First-principles data

At the r2SCAN level, Y<sub>3</sub>Ni<sub>4</sub>Zn<sub>2</sub> [#12] (fixed Sc<sub>3</sub>Ni<sub>4</sub>Zn<sub>2</sub> cell) shows a D(E) averaged from about 0.2 eV below to about 0.2 eV above E<sub>F</sub> of 0.464 states/eV per atom.
At the OFR2 level, Ca<sub>5</sub>PdAg<sub>4</sub> [#123] shows a D(E) averaged from about 0.2 eV below to about 0.2 eV above E<sub>F</sub> of 0.587 states/eV per atom.
At the r2SCAN+rVV10 level, NiCoPtSi₆ [Imm2] shows a D(E) averaged from about 0.2 eV below to about 0.2 eV above E<sub>F</sub> of 0.136 states/eV per atom.
According to SCAN+rVV10, BaNbP<sub>2</sub> [#166] has a D(E) averaged from about 0.2 eV below to about 0.2 eV above E<sub>F</sub> of 0.592 states/eV per atom and an average band velocity magnitude at E<sub>F</sub> of 3.813 10⁵ m/s.
According to PBEsol, Pd5Ni4 [I4/mmm] has a D(E) averaged from about 0.2 eV below to about 0.2 eV above E<sub>F</sub> of 1.612 states/eV per atom, a spin polarisation of the electronic states near the Fermi level of -75.29 % and a largest single-site spin moment (m<sub>max</sub>) of 0.797 μB.
According to BEEF-vdW, SnRhF<sub>6</sub> [#148] has a D(E) averaged from about 0.2 eV below to about 0.2 eV above E<sub>F</sub> of 0.340 states/eV per atom.
At the PBEsol level, Au<sub>2</sub>In<sub>2</sub>Sb [#164] (+1% isotropic strain within the (0001) plane) (remark: doubtful) shows a D(E) averaged from about 0.2 eV below to about 0.2 eV above E<sub>F</sub> of 0.406 states/eV per atom.
According to r2SCAN, Ir<sub>2</sub>Cu<sub>3</sub>Al<sub>3</sub> [#156] (+0.5% isotropic strain within the (0001) plane) has a D(E) averaged from about 0.2 eV below to about 0.2 eV above E<sub>F</sub> of 0.299 states/eV per atom.
According to rMS-RPBEl, WCo2 [C2/m] (at 3 GPa) has a D(E) averaged from about 0.2 eV below to about 0.2 eV above E<sub>F</sub> of 1.017 states/eV per atom.
According to r2SCAN+rVV10, Ca<sub>2</sub>WO<sub>4</sub> [#139] has a D(E) averaged from about 0.2 eV below to about 0.2 eV above E<sub>F</sub> of 0.322 states/eV per atom.
According to vdW-DF-cx, RhPdNi<sub>2</sub>Ge<sub>2</sub> [#99] (uniaxial ε_[100] = +1.5%, ε<sub>⊥</sub> = 0) has a D(E) averaged from about 0.2 eV below to about 0.2 eV above E<sub>F</sub> of 0.411 states/eV per atom.
At the v2-sregTM level, AlB<sub>2</sub> [#191] (under uniaxial strain of +1% in the [11-20] direction) shows a D(E) averaged from about 0.2 eV below to about 0.2 eV above E<sub>F</sub> of 0.123 states/eV per atom.
At the PBEsol level, Pt<sub>3</sub>Cu<sub>4</sub> [#160] shows a D(E) averaged from about 0.2 eV below to about 0.2 eV above E<sub>F</sub> of 0.491 states/eV per atom.
According to optB86b-vdW, rock-salt ScSb has a D(E) averaged from about 0.2 eV below to about 0.2 eV above E<sub>F</sub> of 0.180 states/eV per atom and an average band velocity magnitude at E<sub>F</sub> of 6.756 10⁵ m/s.
According to r2SCAN, Pt<sub>2</sub>FePd [#44] (fixed Pt<sub>2</sub>FeCo cell) has a D(E) averaged from about 0.2 eV below to about 0.2 eV above E<sub>F</sub> of 0.735 states/eV per atom, an average band velocity magnitude at E<sub>F</sub> of 4.071 10⁵ m/s, a spin polarisation of the electronic states near the Fermi level of -40.63 % and a largest single-site spin moment (m<sub>max</sub>) of 3.303 μB.
At the r2SCAN level, YC2 [C2/m] shows a D(E) averaged from about 0.2 eV below to about 0.2 eV above E<sub>F</sub> of 0.098 states/eV per atom, a Voigt–Reuss–Hill shear modulus of 58.68 GPa, an aggregate Young's modulus Y (VRH) of 151.4 GPa, a ν (Hill average) of 0.291, a longitudinal acoustic velocity (polycrystalline average) of 6.480 km s⁻¹ and a v<sub>t</sub> (polycrystal) of 3.521 km s⁻¹.